Formula; Space group; Method; Result
Mn₅SnO₈; P1; r2SCAN+U shifted to the HSE06 gap; "calculated onset–gap separation (E_onset − E_gap) 0.20 eV; direct optical absorption onset E_onset at 10 μm⁻¹ 1.54 eV; α at 589 nm (direct transitions only) 11 per μm; ideal PCE at 0.5 μm absorber thickness (direct transitions only) 27.8 %"
LaYAsS; R3m; r2SCAN+rVV10; "unscreened free-carrier plasma energy ħω_p 4.54 eV; lowest bare plasma energy over all polarisations 4.37 eV; lowest volume plasmon energy E_p 1.63 eV; width of the transparent region above the plasmon frequency 0.46 eV; percentage of solar radiation absorbed by an opaque slab 54 %; visible transmittance T_vis at a film thickness of 10 nm 68 %"
La₄AgGa₂; R3̄m; r²SCAN; cell volume per atom 30 Å³/atom
Tl5RhO4; C2/m; r2SCAN+rVV10; enthalpy of formation -0.7 eV/atom
NH₄CsI₂; I4₁/amd; r2SCAN+rVV10; "basal-plane hole effective mass 2.0 m0; hole effective mass along c 5.4 m0"
C₆H₇IO₃; P2₁; r2SCAN+rVV10; "convex hull distance ΔE_hull 261 meV/atom; cohesive energy per atom 4.61 eV/atom; calculated density 2.36 g/cc; E_form (SOC) -0.335 eV/atom"
FeTa₂F₁₂; P1̄; r2SCAN+U+rVV10; bulk modulus B 24 GPa
Cs₂SeF₆; P3̄m1; r²SCAN; enthalpy of formation -2.4 eV/atom